Computed values

Compound & Case & Theory & Remark & Energy of the transition state less that on the clean surface, both relative to the gas [eV] \\
\hline
MoOCl4* → MoOCl3* + Cl* on Mo(321) precovered with 7.2 Cl/nm² & 1.11 nm² cell & RPBE//rev-vdW-DF2 & the saddle has no imaginary mode on a rigid slab; the layer rearranges into a higher form than its reference, and a lower one may exist & 5.30 \\
the reaction HCOOH* → HCO* + OH* on Ru(10-15) precovered with 2.2 tmm per nm² & 1.35 nm² cell, tmm: trimethylenemethane & r2SCAN+rVV10//rev-vdW-DF2 & the same calculation in rev-vdW-DF2 missed its lab check on clean surfaces' barriers; the layer has a lower arrangement that the search missed; counts from the reactant's rearranged layer; the search may have missed a lower arrangement of the layer & 0.21 \\
reaction Rh(Me-amd)(CO)2* + H* → Rh(CO)2* + HMe-amd* on Rh(111) precovered with 10.2 H per nm² & 1.57 nm² cell, HMe-amd: N,N'-dimethylacetamidine, Me-amd: N,N'-dimethylacetamidinate & r2SCAN+rVV10//rev-vdW-DF2 & the same calculation in rev-vdW-DF2 missed its lab check on clean surfaces' barriers; the barrier may be far too high, as the path may not begin at the reactant's lowest pose; DFT didn't follow the whole path; the slab's lower magnetic state isn't used; the clean surface's cell may differ in width & 0.58 \\
reaction Ir(hfac)(CO)2* → Ir(CO)2* + hfac* on Ir(111) precovered with 1.2 hfac per nm² & 1.61 nm² cell, hfac: hexafluoroacetylacetonate & r2SCAN+rVV10//rev-vdW-DF2 & the same calculation in rev-vdW-DF2 missed its lab check on clean surfaces' barriers; the barrier may be too high, as the path starts above the reactants' lowest state; DFT didn't follow the whole path; the clean surface's value is doubtful; it binds differently on the clean surface & 0.31 \\